{"formula": "ordered Ga₀.₅Al₀.₅P", "sg": "P3m1", "xc": "GGA-PBEsol", "static dielectric constant": 11.5}
{"formula": "Co5In2Ni", "sg": "R3m", "case": "+2% biaxial strain in the (10-10) plane, other dimensions held", "xc": "GGA-PBEsol", "magnetic moment [μB per atom]": 1.07}
{"formula": "CdHgSTe", "sg": "R3m", "case": "biaxially strained by -2% in the (0001) plane", "xc": "PET-OMat-S (machine-learned potential)", "remark": "without LO-TO splitting", "highest zone-center phonon [cm⁻¹]": 245}
{"formula": "ZrTiPt2Si2", "sg": "P-4m2", "xc": "N12", "remark": "doubtful", "static dielectric constant": 21.7}